transition-state theory on optB88-vdW//r²SCAN+rVV10 (no better than guessing on published processes) run on bare Ru(0001) versus amorphous TiO2 with 4.1 OH per nm², initial uptake of tetrakis(dimethylamido)titanium with no inhibitor, precursor at 10 Pa (remark: r2SCAN+rVV10 missed its lab check on sticking probabilities; first steps on ideal surfaces, not a film's selectivity; one patch of a glass that a learned potential made; this approach missed its lab check on selectivity; uptake on Ru(0001) may be too high; uptake on TiO2 may be too high) finished: base-10 logarithm of the uptake rate on Ru(0001) relative to TiO2 at 150 °C = 0.0, base-10 logarithm of the uptake rate on Ru(0001) relative to TiO2 at 250 °C = 0.0, base-10 logarithm of the uptake rate on Ru(0001) relative to TiO2 at 350 °C = 0.0